| Formula | Symmetry | System | Method | Remark | Result |
|---|---|---|---|---|---|
| SiS2-type BeI2 | - | Cu-for-Be substitution | r2SCAN+rVV10 with HSE06 band edges | - | zero-phonon line for electron capture in charge state 0 3.20 eV; relaxation energy for electron capture in charge state 0 0.23 eV; mean phonon energy ħω for electron capture at q = 0 36 meV; HR factor S, lower limit (e⁻ capture, charge state 0) 6.4; classical barrier height Eb for radiationless electron capture at defect charge 0 9.51 eV; emission maximum assuming radiative electron capture by a center of charge 0 2.97 eV |
| (101)-oriented Pr4N2Te3 surface | Pnma, no. 62 | terminated by 2 Te over Te, from the bulk band edges | HSE06 | 4f levels left out | VBM depth below vacuum 4.49 eV |
| (100)-oriented L12 HfIr3 surface | - | terminated by HfIr over 2 Ir | r2SCAN | - | work function 4.80 eV |
| C2H3ClCuN | Pnma | (001) surface, ending in 2 H over C | r2SCAN+rVV10 | - | calculated surface gap 2.94 eV |
| (21-31)-oriented Y3ZrO6 surface | R-3, no. 148 | terminated by O over 2 O, from the bulk band edges | r2SCAN | - | CBM depth below vacuum 2.53 eV |
| (001)-oriented La2Sc2Sn2O surface | I4/mmm, no. 139 | terminated by La over Sn | r2SCAN | - | isotropic part of the surface stress tensor (positive for tension) 0.0 N/m |
| hafnon (HfSiO4) | - | complex formed by a B-for-Si substitution and a P-for-Si substitution | PBE0 | - | binding energy of the complex ((B_Si-P_Si)^{2+} formed from B_Si^{1+} + P_Si^{1+}, energy cost of separating the pair) -0.23 eV; binding energy of the complex ((B_Si-P_Si)^{1+} formed from B_Si^{0} + P_Si^{1+}, energy cost of separating the pair) 0.05 eV; binding energy of the complex ((B_Si-P_Si)^{0} formed from B_Si^{1-} + P_Si^{1+}, energy cost of separating the pair) 0.27 eV; binding energy of the complex ((B_Si-P_Si)^{2-} formed from B_Si^{1-} + P_Si^{1-}, energy cost of separating the pair) -0.22 eV |
| ZrCr2 | Cmcm | (010) surface, ending in Cr over 2 Zr | r2SCAN | - | work function 3.70 eV |
| Ga4As3P | P-43m | (110) surface, ending in Ga2AsP over Ga2As2, from the bulk band edges | HSE06 | - | CBM depth below vacuum 3.70 eV |
| AgCuAl2Te4 | I-42m, no. 121 | Cu vacancy defect, in the growth that favours it most | r2SCAN+rVV10 with HSE06 band edges | - | formation energy E_f of the defect with charge 0 for a Fermi level at the top of the valence band 0.36 eV; formation energy E_f of the defect with charge -1 for a Fermi level at the top of the valence band 0.43 eV |
| Ba3Sn2P4 | P2_1/c, no. 14 | Ge-for-P substitution, site 4e at 0.47 0.07 0.28 | r2SCAN+rVV10 with HSE06 band edges | - | number of unpaired electrons in the +1 charge state 0.00; number of unpaired electrons in the 0 charge state 1; number of unpaired electrons in the -1 charge state 0.00 |
| pyrochlore La2Zr2O7 | - | La self-interstitial | HSE06 | - | E(1+/3+) - E_VBM 4.41 eV; E_CBM - E(1+/3+) 1.19 eV |